Computed values

Within rVV10, Hf₂TaSe₄Te₂ in C2/m is found to have a lattice parameter along the a axis of 14.43 Å, a b lattice parameter of 3.768 Å, a lattice parameter c of 9.444 Å, a density of 7.596 g/cm3, a mean nearest-neighbour (NN) spacing of 2.705 Å and a lattice angle β of the conventional cell of 109.3 °.
CaMgZn₂Al in I-4m2 (+1.5% biaxial strain parallel to (001)) was studied in r2SCAN, where its cell volume per atom equals 21 Å³/atom.
Within r2SCAN, Mn₂AlSi₂ in P-3m1 (remark: not the ground state) is found to have a cell volume per atom of 14 Å³/atom.
Hf₆Mn₃NiIr₂ in Immm was studied in LDA, where its total magnetic moment per atom equals 0.0 μ_B/atom.
Within PBEsol, monoclinic HfO₂ (+2% [001] uniaxial strain) is found to have a strain energy of 2.870 meV atom⁻¹ and a uniaxial normal stress (compression negative) of 4.534 GPa.
LaYCo₂ in Amm2 was studied in r2SCAN, where its density equals 6.490 g/cm3, its mean nearest-neighbour (NN) spacing equals 2.624 Å, its average distance d_avg from La to the 6 nearest atoms equals 2.955 Å and its average distance d_avg from Y to the 6 nearest atoms equals 2.954 Å.
BiSb₃Se₆ in Pm was studied in rVV10 (remark: without LO-TO splitting), where its highest phonon wavenumber at q = 0 (without LO–TO splitting) equals 187 1/cm.
As measured, BaMoO3 (Pm-3m) has a = 4.04 Å (perovskite type) and a density of 7.08 g/cm³ (cubic perovskite, theoretical density). Within r2SCAN, cubic BaMoO₃ is found to have a lattice parameter along the a axis of 4.039 Å, a density of 7.090 g/cm3, a mean nearest-neighbour (NN) spacing of 2.187 Å, a shortest center-to-vertex distance in the Mo coordination polyhedron of 2.019 Å and a maximum distance from Mo to its first-shell neighbors of 2.019 Å.